DFT results

compound  symmetry  case  functional  remark  result
reaction Al(N(CH₃)₂)(C₂H₅)₂* → Al(C₂H₅)₂* + N(CH₃)₂* on Al/Sc-terminated Al₃Sc(111)  -  -  harmonic transition-state theory on RPBE//rev-vdW-DF2  -  log10 kf(200 °C) in s⁻¹ 7.0; log10 kf(300 °C) in s⁻¹ 8.2; log10 kf(400 °C) in s⁻¹ 8.9; common logarithm of the rate constant of the back reaction in s⁻¹ per site, at 300 °C and unit coverages 6.7; log10 γ at 300 °C, γ = reaction probability per gas-surface collision -9.4
bare tungsten(110)  -  reaction [I]* + Hf(NMe2)4 → NMe2* + [I]Hf(NMe2)3 (Hf(NMe2)4 = tetrakis(dimethylamido)hafnium) at a full inhibitor layer of iodoethane (bound by EtI → C2H4* + I* + ½ H2; 2.7 per nm²), 1.48 nm² cell, gas at 10 Pa  transition-state theory on r²SCAN+rVV10  not checked against measurements; an unconfirmed saddle; the separated products may be too high; with estimated vibrations  common logarithm of the net per-site reaction rate in s⁻¹ at 150 °C, competition from other reactions ignored -15.7; common logarithm of the net per-site reaction rate in s⁻¹ at 250 °C, competition from other reactions ignored -14.0; common logarithm of the net per-site reaction rate in s⁻¹ at 350 °C, competition from other reactions ignored -12.8
m-HfO₂  -  H dopant on an O site, threefold O site, charge -1, H relaxed off the site  DFT (PBEsol)  rough, as an atom is too loosely held to be harmonic  k_stretch(H–O) for the 4th closest O to H among those adjacent to it or to its initial site 0.7 eV/Å²
O-site N dopant in amorphous InGaZnO (In/Ga/Zn = 4/2/3)  -  at an O site originally bonded to Ga at 1.85 Å, In at 2.09 Å, In at 2.14 Å  DFT (r2SCAN)  a learned potential made the glass; not checked against measurements, and a related check on crystals missed; a single hole may be bound too weakly; one site in one model  donor level (+/0) below Ec 1.00 eV; donor level (+/0) above Ev 0.12 eV
Hf-doped wurtzite GaN with Hf on 12.5% of cation sites and charge-compensating vacancies on 4.17% of cation sites  -  stress-free, one quasi-random Ga40Hf6N48 cell  DFT (r2SCAN)  not checked against measurements  ε⊥^S (static, E ⊥ c) 10.13; static dielectric constant parallel to c at constant strain, ε∥^S 16.00
gaseous PCl5  -  name: phosphorus pentachloride  ωB97M-V//ωB97X-D3(BJ)  -  cation total energy change from the neutral's equilibrium geometry to its own (a weakly bound complex of fragments) -1.81 eV; change in anion energy upon geometry optimization from the neutral structure -1.31 eV
bare Cu(111)  -  W atom (bonded to 6 C) of intact adsorbed W(CO)6, coverage 1.14 per nm²  PBEsol ΔSCF on r²SCAN+rVV10 geometries  its lab check passed, but had no case like this; its calibration, in a metal, may not carry over; at best metastable, as a reacted form is lower; less sure for a transition metal in a compound  EB(W 4f7/2) (EF = 0, calibrated to one experimental line) 31.87 eV
fcc Cu(100) with a thin melt-quenched Al overlayer  -  layer of 26 atoms per nm², mean of 2 samples, 102 Å² surface cell  DFT (r2SCAN)  a learned potential made the layer  d_Cu-Al (mean, added atom–substrate bonds) 2.58 Å
vapor-phase oxidative addition reaction between Rh(acac)(CO) and CH₄ yielding RhH(acac)(CH₃)(CO)  -  acac: acetylacetonate  PBE0-D3(BJ)//ωB97X-D3(BJ)  the same calculation in ωB97M-V missed its lab check on activation energies  ΔHTS (298 K, singlet, step 2 of 2, vs. separated reactants) -27.1 kJ mol⁻¹
gaseous MoCp2F2⁻  -  quartet, rearranged, anion of: bis(cyclopentadienyl)difluoromolybdenum  B2GP-PLYP-D3(BJ)//ωB97X-D3(BJ)  -  Eel(doublet) − Eel(quartet) 0.14 eV
gaseous W(CO)5(N2)  -  name: pentacarbonyl(dinitrogen)tungsten  ωB97X-D3(BJ)  -  zero-point energy 1.353 eV
diamond cubic Si  Fd-3m  Sb on Si's site next to Zn on Si's site, charge 0, spin 1/2, about Cs symmetry, nucleus: Sb with 3 Si at 2.54 Å and 1 Zn at 2.57 Å, part of the defect, 3.91 Å from the atom with the most spin  hybrid DFT (HSE06)  probably depends on the cell's size; the isotropic part lacks core polarization  A(¹²¹Sb) principal value (smallest in magnitude) -48.8 MHz; A(¹²¹Sb) principal value (second largest in magnitude) -61.5 MHz; largest-magnitude principal value of the ¹²¹Sb hyperfine tensor -63.8 MHz